DFT results

crystal & symmetry & theory & remark & result \\
\hline
ZrTe4 & P21/m & r2SCAN+rVV10 & - & volume 33.7 Å³/atom \\
Sc3As2 & Pnma & DFT (r2SCAN) & the magnetic order is undecided & magnetic moment 0.17 μB/atom \\